Calculated properties

PBE0-D4//rev-vdW-DF2 run on gaseous Cd2Br4 in the saturated vapor over solid CdBr2, layered structure, space group P63mc, 2 formula units per primitive cell (remark: the same calculation in rev-vdW-DF2 missed its lab check on differences between like compounds; melting and decomposition are ignored) finished: mole fraction x at the 1 Torr vapor-pressure temperature = 0.0044
rev-vdW-DF2 run on gaseous FeC8H28N2Si4 in the saturated vapor over solid Fe2(C4H14NSi2)4 (C4H14NSi2 has SMILES C[SiH](C)[N-][SiH](C)C), molecular crystal, space group P-1, 1 formula unit per primitive cell (remark: this method missed its lab check on differences between like compounds; melting and decomposition are ignored; this method overstates metal-organics' vapor pressures, on average over tenfold; the crystal's bond lengths may be wrong, to judge by measurements; this functional's sublimation energies depend on the pseudopotentials) finished: mole fraction x at the 1 Torr vapor-pressure temperature = 0.34
PBE0-D4//rev-vdW-DF2 run on gaseous GaC6H13O3 in the saturated vapor over solid Ga2(C4H7O3)2(Me)4 (C4H7O3 has SMILES COC(=O)C(C)[O-]), molecular crystal, space group P21, 2 formula units per primitive cell (remark: the same calculation in rev-vdW-DF2 missed its lab check on differences between like compounds; melting and decomposition are ignored; this method overstates metal-organics' vapor pressures, on average over tenfold) finished: mole fraction x at the 1 Torr vapor-pressure temperature = 0.0052